Calculations on cubic zinc-blende AlN (using the GaN cell parameters) with GGA-PBEsol (remark: doubtful) yield a hole mass (harmonic mean over directions) of 0.599 m_e. With r²SCAN, we obtain for Mo2C (Pbcn) a volume of 12.4 Å³ per atom.